1. Ca₉Sc₂O₁₂ (calcium scandium oxide) (space group Cmcm, orthorhombic): HSE06 (on a learned potential's structures, which DFT didn't relax again where its forces were small, with any size correction from that potential's own relaxations, and in HSE06's lattice) lowest barrier to long-range interstitial Cu migration with the HSE06 hybrid functional 1.71 eV
2. Mg₂NiO₄ (magnesium nickel oxide) (space group Cmmm, orthorhombic), ion: Cu, by: interstitial, directions: 1: HSE06 (on a learned potential's structures, which DFT didn't relax again where its forces were small, with any size correction from that potential's own relaxations, and in HSE06's lattice) (remark: here with no correction for the supercell's size) lowest barrier to long-range interstitial Cu migration with the HSE06 hybrid functional 0.3 eV
3. benitoite-type BaSi₄O₉, ion: Cu, by: interstitial, directions: 1: a search for hops corrected in HSE06 (with a learned potential, which alone relaxed some or all structures) lowest barrier to long-range interstitial Cu migration with the HSE06 hybrid functional 1.33 eV
4. Ba₈Hf₃Sb₄O₂₄ (space group Cmmm, orthorhombic), ion: Cu, by: interstitial, directions: 1: a search for hops corrected in HSE06 (with a learned potential, which alone relaxed some or all structures) lowest barrier to long-range interstitial Cu migration with the HSE06 hybrid functional 3.27 eV
5. gadolinium titanate pyrochlore, ion: Cu, by: interstitial, directions: 1: HSE06 (on a learned potential's structures, which DFT didn't relax again where its forces were small, with any size correction from that potential's own relaxations, and in HSE06's lattice) lowest barrier to long-range interstitial Cu migration with the HSE06 hybrid functional 1.42 eV
6. lanthanum(III) tungstate (space group C2/c, monoclinic), ion: Cu, by: interstitial, directions: 1: HSE06 (on a learned potential's structures, which DFT didn't relax again where its forces were small, with any size correction from that potential's own relaxations, and in HSE06's lattice) lowest barrier to long-range interstitial Cu migration with the HSE06 hybrid functional 1.95 eV
7. defect spinel Zn₂Ti₃O₈, ion: Cu, by: interstitial, directions: 1: HSE06 (on a learned potential's structures, which DFT didn't relax again where its forces were small, with any size correction from that potential's own relaxations, and in HSE06's lattice) lowest barrier to long-range interstitial Cu migration with the HSE06 hybrid functional 2.04 eV
8. calcium-ferrite-type CaGa2O4 (space group Pnma), ion: Cu, by: interstitial, directions: 1: HSE06 (on a learned potential's structures, which DFT didn't relax again where its forces were small, with any size correction from that potential's own relaxations, and in HSE06's lattice) lowest barrier to long-range interstitial Cu migration with the HSE06 hybrid functional 0.42 eV